DFT results

Task: estimate the transition-state theory on rev-vdW-DF2//r²SCAN+rVV10 result for the reaction SiH2* → SiH* + H* (decomposition of an adsorbed fragment; the group's H moves to a surface Si atom that is two bonds from its site) bridging the two atoms of one dimer (Si and Si) on clean Si(001)-(2×1) apart from the reaction site (2.36 nm² surface cell) (remark: r2SCAN+rVV10 missed its lab check on barriers; the path was followed in a higher electronic state).
Answer: base-10 logarithm of the barrier-crossing rate constant in s⁻¹ at 400 °C 5.9, base-10 logarithm of the barrier-crossing rate constant in s⁻¹ at 600 °C 7.5, base-10 logarithm of the barrier-crossing rate constant in s⁻¹ at 800 °C 8.6 and base-10 logarithm of the barrier-crossing rate constant in s⁻¹ at 1000 °C 9.3

Q: What does transition-state theory on rev-vdW-DF2//r²SCAN+rVV10 give for the reaction SiH2Cl* → SiH2* + Cl* (decomposition of an adsorbed fragment; the group's Cl moves to a surface Si atom that is three or more bonds from its site, and its Si atom bonds to a surface Si atom that is two bonds from its site) at the two atoms of one dimer (Si-SiH2Cl and Si-Cl) on otherwise clean Si(001)-2×1 with one C atom in the nearest like top site not bonded to the site (2.36 nm² surface cell) (remark: r2SCAN+rVV10 missed its lab check on barriers; a state with two lone dangling bonds may have a lower, spin-polarized form)?
A: The base-10 logarithm of the barrier-crossing rate constant in s⁻¹ at 400 °C is 7.8, the base-10 logarithm of the barrier-crossing rate constant in s⁻¹ at 600 °C is 8.7, the base-10 logarithm of the barrier-crossing rate constant in s⁻¹ at 800 °C is 9.3 and the base-10 logarithm of the barrier-crossing rate constant in s⁻¹ at 1000 °C is 9.7.

Task: estimate the transition-state theory on ωB97M-V//r²SCAN+rVV10 result for the reaction O-AlEt2* → O-AlHEt* + CH2=CH2 (β-hydride elimination; following O-H* + AlEt3 → O-AlEt2* + C2H6; the grafted Al is bonded to one O and one OH of the surface) on α-cristobalite SiO₂(101) terminated by 4.9 non-geminal single silanol groups per nm² (1.63 nm² surface cell) (remark: not checked against measurements).
Answer: base-10 logarithm of the barrier-crossing rate constant in s⁻¹ at 100 °C -14.9, base-10 logarithm of the barrier-crossing rate constant in s⁻¹ at 200 °C -8.9, base-10 logarithm of the barrier-crossing rate constant in s⁻¹ at 300 °C -5.0 and base-10 logarithm of the barrier-crossing rate constant in s⁻¹ at 400 °C -2.3

Task: estimate the transition-state theory on RPBE//r²SCAN+rVV10 result for the ligand transfer F* + AlH(CH3)2 → H* + AlF(CH3)2, which hands H to a top Zr atom (originally bonded to 6 F) on β-phase ZrF₄(100) (1.54 nm² surface cell) (remark: r2SCAN+rVV10 missed its lab check on barriers; a higher saddle may lie on the way; a lower path may exist; the products lie above the transition state).
Answer: base-10 logarithm of the forward rate constant in s⁻¹ at 150 °C, with the adsorbed state as the initial state 5.9, base-10 logarithm of the forward rate constant in s⁻¹ at 250 °C, with the adsorbed state as the initial state 7.1 and base-10 logarithm of the forward rate constant in s⁻¹ at 350 °C, with the adsorbed state as the initial state 8.0

Task: estimate the transition-state theory on rev-vdW-DF2//r²SCAN+rVV10 result for the etch step *IrCl3 + *Cl → IrCl4(g) (the Ir is an adatom, and takes Cl from the terrace) on Ir(111) with 3.9 Cl per nm² on its terrace (1.02 nm² cell) (remark: not checked against measurements; the products lie above the transition state).
Answer: log10 of the first-order rate constant k (s⁻¹) for crossing the barrier at 25 °C 5.6, log10 of the first-order rate constant k (s⁻¹) for crossing the barrier at 250 °C 8.6 and log10 of the first-order rate constant k (s⁻¹) for crossing the barrier at 600 °C 10.1

Q: What does transition-state theory on r²SCAN+rVV10 give for the reaction Cl* + H* → HCl(g) (recombinative desorption) at an adatom and the nearest rest atom (Ge-Cl and Ge-H) on otherwise clean Si(111)-2×2 with adatoms (1.54 nm² cell) (remark: this method missed its lab check on barriers)?
A: The base-10 logarithm of the barrier-crossing rate constant in s⁻¹ at 400 °C is 0.9, the base-10 logarithm of the barrier-crossing rate constant in s⁻¹ at 600 °C is 3.8, the base-10 logarithm of the barrier-crossing rate constant in s⁻¹ at 800 °C is 5.6 and the base-10 logarithm of the barrier-crossing rate constant in s⁻¹ at 1000 °C is 6.8.

Q: What does transition-state theory on rev-vdW-DF2//r²SCAN+rVV10 give for the ligand transfer F* + AlCl(CH3)2 → Cl* + AlF(CH3)2, which hands Cl to a top Al atom (originally bonded to 2 O and 2 F) on amorphous Al2O3 with 7.2 F per nm² (1.11 nm² cell) (remark: r2SCAN+rVV10 missed its lab check on barriers; a higher saddle may lie on the way; one patch of a glass that a learned potential made; the products lie above the transition state; the surface is metastable, as it has a lower form)?
A: The base-10 logarithm of the forward rate constant in s⁻¹ at 150 °C, with the adsorbed state as the initial state is 4.2, the base-10 logarithm of the forward rate constant in s⁻¹ at 250 °C, with the adsorbed state as the initial state is 5.8 and the base-10 logarithm of the forward rate constant in s⁻¹ at 350 °C, with the adsorbed state as the initial state is 7.0.

Task: estimate the transition-state theory on HSE06-D3(BJ)//r²SCAN+rVV10 result for the reaction H* + H* → H2(g) (recombinative desorption) at neighbouring atoms of two dimers in one row (Si-H and Si-H) on otherwise clean Si(001)-2×1 with one Sb atom in the nearest like top site not bonded to the site (2.36 nm² surface cell) (remark: r2SCAN+rVV10 missed its lab check on barriers; a bare dimer is flat rather than buckled in some state).
Answer: base-10 logarithm of the barrier-crossing rate constant in s⁻¹ at 400 °C -2.4, base-10 logarithm of the barrier-crossing rate constant in s⁻¹ at 600 °C 1.4, base-10 logarithm of the barrier-crossing rate constant in s⁻¹ at 800 °C 3.8 and base-10 logarithm of the barrier-crossing rate constant in s⁻¹ at 1000 °C 5.4

Task: estimate the transition-state theory on rev-vdW-DF2//r²SCAN+rVV10 result for the ligand transfer F* + B(CH3)3 → CH3* + BF(CH3)2, which hands CH3 to a top Zn atom (originally bonded to 4 F and 1 O) on fluorinated ZnO(101̄0) in the wurtzite structure, 11.9×10¹⁴ F/cm² (1.34 nm² surface cell) (remark: r2SCAN+rVV10 missed its lab check on barriers; the surface is metastable, as it has a lower form).
Answer: base-10 logarithm of the forward rate constant in s⁻¹ at 150 °C, with the adsorbed state as the initial state 5.8, base-10 logarithm of the forward rate constant in s⁻¹ at 250 °C, with the adsorbed state as the initial state 7.1 and base-10 logarithm of the forward rate constant in s⁻¹ at 350 °C, with the adsorbed state as the initial state 8.1

Task: estimate the transition-state theory on HSE06-D3(BJ)//r²SCAN+rVV10 result for the reaction BH2* → BH* + H* (decomposition of an adsorbed fragment; the group's H moves to a surface Si atom that is three or more bonds from its site, and its B atom bonds to a surface Si atom that is two bonds from its site) at the two atoms of one dimer (Si-BH2 and Si-H) on otherwise clean Si(001)-2×1 with one P atom in the nearest like top site not bonded to the site (2.36 nm² surface cell) (remark: r2SCAN+rVV10 missed its lab check on barriers; a bare dimer is flat rather than buckled in some state; its electronic state is in doubt; the surface rearranged as it relaxed).
Answer: base-10 logarithm of the barrier-crossing rate constant in s⁻¹ at 400 °C -0.3, base-10 logarithm of the barrier-crossing rate constant in s⁻¹ at 600 °C 2.8, base-10 logarithm of the barrier-crossing rate constant in s⁻¹ at 800 °C 4.8 and base-10 logarithm of the barrier-crossing rate constant in s⁻¹ at 1000 °C 6.2

Task: estimate the transition-state theory on r²SCAN+rVV10 result for the reaction N-H* + Mo(NtBu)2(NMe2)2 → N-Mo(NtBu)2(NMe2)* + HNMe2 (first ligand exchange) on β-Si₃N₄(0001) with mixed NH₂ (6.0 per nm²) and NH (6.0 per nm²) termination (1.50 nm² surface cell) (remark: this method missed its lab check on barriers).
Answer: base-10 logarithm of the rate constant (s⁻¹) at 100 °C, with the adsorbed state as the initial state 2.3, base-10 logarithm of the rate constant (s⁻¹) at 200 °C, with the adsorbed state as the initial state 4.4, base-10 logarithm of the rate constant (s⁻¹) at 300 °C, with the adsorbed state as the initial state 5.8 and base-10 logarithm of the rate constant (s⁻¹) at 400 °C, with the adsorbed state as the initial state 6.7

Task: estimate the transition-state theory on HSE06-D3(BJ)//r²SCAN+rVV10 result for the reaction O-H* + MoO2Cl2 → O-MoO2Cl* + HCl (first ligand exchange) on hydroxylated β-Ga2O3(010), with 5.8 terminal OH and 5.8 bridging OH per nm² (1.37 nm² cell) (remark: r2SCAN+rVV10 missed its lab check on barriers; a higher saddle may lie on the way).
Answer: base-10 logarithm of the rate constant (s⁻¹) at 100 °C, with the adsorbed state as the initial state -0.1, base-10 logarithm of the rate constant (s⁻¹) at 200 °C, with the adsorbed state as the initial state 2.6, base-10 logarithm of the rate constant (s⁻¹) at 300 °C, with the adsorbed state as the initial state 4.3 and base-10 logarithm of the rate constant (s⁻¹) at 400 °C, with the adsorbed state as the initial state 5.6